{"formula": "amorphous ternary oxide containing gallium and zinc in a mole ratio of 1 to 5", "case": "O atom (neighbours Ga at 1.86 Å (which has 3 O), Zn at 1.98 Å (4 O), Zn at 2.14 Å (4 O), Zn at 2.22 Å (4 O); 2.78 Å from the defect) at an O vacancy (charge +1; the missing O was bonded to 1 Ga and 2 Zn; nearest metals Ga at 1.7 Å, Zn at 1.9 Å, Zn at 2.3 Å, Zn at 3.3 Å and Zn at 3.6 Å)", "xc": "LAK on r2SCAN geometries", "remark": "a learned potential made the glass; the structure isn't a minimum in HSE06; this form is never the stable one in HSE06", "net s spin on the atom (in its PAW sphere) [electrons]": 0.004, "net p spin on the atom (in its PAW sphere) [electrons]": 0.062}
{"formula": "adsorbed Ti atom (Ti_ad) on free-standing monolayer 1T-HfS2", "xc": "rev-vdW-DF2", "remark": "a further charge may be stable", "most stable charge with Fermi level in mid gap [e]": 1}
{"formula": "initially bare monoclinic HfO2 (-111) surface at a HCl coverage of 0.8 nm⁻²", "case": "1.31 nm² cell", "xc": "r2SCAN+rVV10", "remark": "from a provisional projection", "mean ICOHP of the intact back bonds to Hf before the modification (surface O bonded to 1 H of the added atoms) [eV]": -7.00, "mean ICOHP of the intact back bonds to Hf after the modification (surface O bonded to 1 H of the added atoms) [eV]": -4.33}
{"formula": "wurtzite GaN doped with 8.33% Sc on the cation sites", "case": "(0001) film at -2% biaxial strain, one quasi-random Ga44Sc4N48 cell, single domain", "xc": "LDA", "remark": "not checked against measurements", "elastic constant C11 [GPa]": 368, "elastic constant C12 [GPa]": 168, "elastic constant C13 [GPa]": 122, "elastic constant C33 [GPa]": 404, "elastic constant C44 [GPa]": 83}
{"formula": "a-InGaZnO4 at a low density of 4.75 g/cm³", "case": "O atom (bonded to 2 Ga and 1 Zn at 1.83 to 2.03 Å), defect-free, quenched sample 2", "xc": "HSE06 on r2SCAN geometries", "remark": "such values missed their lab check; a learned potential made the glass", "quadrupole coupling C_Q of ¹⁷O [MHz]": 5.62}
{"formula": "otherwise H-terminated Si(110)", "case": "loss peak (mostly the Si-H stretch of SiH bonded to three Si) in the infrared difference spectrum (after less before, reacting groups only, field normal to the surface, 20 cm-1 line width) of the step Si2H6(g) → SiH3* + SiH3* (at two bonded surface atoms (bare Ge and bare Ge)), 1.3 nm² cell", "xc": "r2SCAN+rVV10", "remark": "the product may have lower forms", "harmonic wavenumber [cm-1]": 2140}
{"formula": "4H-SiC", "sg": "P63mc", "case": "interstitial Ti, 4H polytype, charge +2, spin 1, about C3v symmetry, nucleus: Si with 4 C at 1.88 Å, 3.95 Å from the atom with the most spin, mean of 3 alike", "xc": "DD-PBE0 on HSE06 geometries", "remark": "the isotropic part lacks core polarization", "isotropic ²⁹Si hyperfine coupling a [MHz]": 4.32, "axial ²⁹Si hyperfine coupling b (A∥ = a + 2b) [MHz]": 0.18}
{"formula": "alpha-Al2O3", "sg": "R-3c", "case": "oxygen divacancy (V(O)–V(O)), charge +1, spin 1/2, about Ci symmetry, nucleus: Al with 5 O at 1.80 to 1.97 Å, 2.92 Å from the atom with the most spin, mean of 2 alike", "xc": "PBEsol on HSE06 geometries", "quadrupole coupling eQVzz/h of ²⁷Al [MHz]": 4.85, "net spin on the atom (in its Voronoi cell) [electrons]": 0.072}